With rev-vdW-DF2, we obtain for CCCHCHCC(a) → CHCHCC(a) + C2(a), Ti5Si3(0001), Si/Ti termination (remark: the program warned about an electronic state) a d(C–C) at the saddle point for the bond being cleaved of 1.92 angstrom, a ν_imag of the transition state (magnitude, slab frozen) of 246 cm⁻¹, a net QTAIM charge on the adsorbate in the transition state of -4.25 e and a ZPVE correction to the forward barrier height of -0.06 eV.